Calculated properties

At the r2SCAN+rVV10 level, Ag$_{18}$Bi$_{5}$WSe$_{18}$ (P1, #1) shows a mass per unit volume of 7.75 g/cc and an E$_{coh}$ per atom of 3.16 eV/atom.